Within hybrid DFT (HSE06), the (112̄0) surface plane of PdSbSr (space group P6̄m2, hexagonal) (t_film = 6.8 Å) is found to have an electronic density of states near the Fermi level (within about 0.2 eV) of 0.679 states/eV per atom.
Within DFT (r2SCAN), Ba₂MgO₃ (space group C2/c, monoclinic) is found to have an enthalpy of formation of -2.80 eV atom⁻¹.
Within DFT (r2SCAN), the (010) surface plane of CdO₂Rb₂ (space group Pbcn, orthorhombic) (t_film = 9.5 Å) is found to have a valence band maximum below the vacuum level of 3.05 eV.
A neutral manganese-on-titanium antisite defect in FeMnTi₂ (space group Fm3̄m, cubic) (32-atom supercell, referenced to the pure elements) was studied in MACE-MPA-0 (machine-learned potential), where its defect formation energy equals 1.06 eV.
MnNb₆Rh (space group Pm3̄, cubic) was studied in OFR2, where its electronic density of states near the Fermi level (within about 0.4 eV) equals 0.913 states/eV per atom.
Within DFT (r2SCAN), the (100) surface of K2TlPO4 (space group Imm2) (14.2 Å film) is found to have a γ_surf of 0.48 J/m².
A substitutional vanadium impurity at the titanium site in AsCoTi (space group Pnma, orthorhombic) (sublattice concentration 1/8) was studied in HSEsol, where its electronic density of states near the Fermi level (within about 0.4 eV) equals 0.335 states/eV per atom, its DOS spin polarization near E_F equals -11.82 %, its total spin moment per cell equals 3.565 μ_B and its max. atomic spin moment m_s equals 1.283 μ_B.
In₂SSi (space group P4̄m2, tetragonal) was studied in PET-OMAD-S+D3(BJ) (machine-learned potential), where its isotropic shear modulus μ (Hill approximation) equals 21.32 GPa, its Young's modulus E in the Hill approximation equals 56.53 GPa, its single-crystal elastic constant C11 equals 95.75 GPa, its single-crystal elastic constant C12 equals 36.68 GPa, its single-crystal elastic constant C13 equals 45.95 GPa and its single-crystal elastic constant C33 equals 55.25 GPa.
A substitutional phosphorus impurity at the oxygen site (4-fold site) in CuMgO₄V (space group Cmcm, orthorhombic) (sublattice concentration 1/16) was studied in r2SCAN+rVV10, where its total spin moment per cell equals 1 μ_B and its max. atomic spin moment m_s equals 0.243 μ_B.
Within hybrid DFT (HSE06), a (001)-oriented film of cobalt diselenide (CoSe₂) (approx. thickness 10 Å, S instead of the outermost Se) is found to have a calculated band gap of 0.00 eV.
The (110) surface of CoGa2Al6 (space group Immm) (13.5 Å film) was studied in MACE-MPA-0 (machine-learned potential), where its γ_surf equals 0.95 J/m².
Within vdW-DF-cx, Nb₄Si₃Ta (space group C2/c, monoclinic) is found to have an electronic density of states near the Fermi level (within about 0.4 eV) of 0.557 states/eV per atom.
Within r2SCAN+rVV10, Mn substituting for Ir in TiIrCoAl (space group F-43m) (1 in 8) (remark: doubtful) is found to have an electronic density of states near the Fermi level (within about 0.4 eV) of 0.285 states/eV per atom, a DOS spin polarization near E_F of 88.55 %, a total spin moment per cell of 6 μ_B and a max. atomic spin moment m_s of 1.240 μ_B.
Ge₂SiTa₃V₃ (space group P6̄2m, hexagonal) was studied in DFT (LDA), where its calculated band gap equals 0.00 eV.
A substitutional iridium impurity at the antimony site (5-fold site) in AsS₂Sb₂ (space group C2/m, monoclinic) (sublattice concentration 1/12) was studied in rVV10, where its substitutional energy equals 0.87 eV.
The (100) surface plane of CrB-type GaSc (t_film = 15.8 Å) was studied in PET-MAD-S 1.6 (machine-learned potential), where its γ_surf equals 1.66 J/m².